Simulation summary

Q: What does GFN1-xTB (tight binding) give for alpha-Ti (+0.5% isotropic strain within the (0001) plane)?
A: The strain energy is 0.835 meV atom⁻¹ and the average in-plane normal stress (+ tensile, − compressive) is 1.315 GPa.

Task: estimate the PBE result for W2CO [Cc] (at p = 4 GPa).
Answer: mean density of states in a window of roughly ±0.4 eV centred on E_F 0.410 states/eV per atom

Q: What does PBE give for NiSi [Pmmn] (under uniaxial strain of +1.5% in the [010] direction)?
A: The mean density of states in a window of roughly ±0.2 eV centred on E_F is 0.272 states/eV per atom and the ⟨v_F⟩ is 5.765 10⁵ m/s.

Task: estimate the LDA result for Sn2GeSi2 [R3m].
Answer: mean density of states in a window of roughly ±0.2 eV centred on E_F 0.023 states/eV per atom

Q: What does RPBE give for AuGaCl4 [C2/m]?
A: The computed min. direct gap is 1.587 eV.

Task: estimate the PET-OMat-S (machine-learned potential) result for In3ScB3 [R3m].
Answer: elastic stiffness constant C44 30.33 GPa

Q: What does WC give for LiNaS2 [P3m1]?
A: The effective mass of electrons is 0.50 mₑ.

Q: What does PET-OMat-S+D3(BJ) (machine-learned potential) give for W4S5Se3 [P1]?
A: The V/N is 18.5 Å³ per atom.